Computed values

formula, system, theory, remark, vacuum-level shift on going from the negatively to the positively polarised face [eV]
unsupported 8-cation-layer (101) slab cleaved from ferroelectric o-HfO2 (Pca21), "c as the polar axis, uptake of 1 HF per surface in a 36 Å² cell", r2SCAN+rVV10, not checked against measurements; it may have no barrier to the lower form; sensitive to the arrangement of H; only metastable, -2.61
a free-standing (001) film of 6 cation layers cut from polar orthorhombic (Pca21) Hf0.5Zr0.5O2, "polar axis c, Hf and Zr in alternate planes, with 1 × (3 O replaced by 2 N) on each face per 26 Å² cell, faces named by its polarization as cut", PBEsol on r2SCAN+rVV10 geometries, "not checked against measurements; the film left that phase as it relaxed, and what it became depends on the search", 1.38
unsupported 6-cation-layer (001) slab cleaved from ferroelectric o-ZrO2 (Pca21), "bulk polarization along c, both surfaces with 1 H2O adsorbed apiece per 27 Å² cell, surface polarity assigned as cleaved", LDA on r2SCAN+rVV10 geometries, "not checked against measurements; the film left that phase as it relaxed, and what it became depends on the search; sensitive to the arrangement of H", -0.43